B2 AlFe(110) (10.1 Å thin film) was studied in DFT-PBE (remark: doubtful: it includes the strain energy of another functional's geometry), where its surface formation energy equals 1.92 J/m2.
Within PBEsol+D3(BJ), orthorhombic Zn3S2Se(010) (Imm2) (11.6 Å thin film) is found to have a surface formation energy of 0.88 J/m2.
Within MACE-MPA-0+D3(BJ) (machine-learned potential), the (001) surface plane of orthorhombic barium carbonate (BaCO3) (Pnma) (17.8 Å thin film) is found to have a surface formation energy of 0.74 J/m2.
monoclinic ordered Ge0.5Si0.5O2(001) (P21) (7.0 Å thin film) was studied in MACE-MPA-0 (machine-learned potential), where its surface formation energy equals 1.41 J/m2.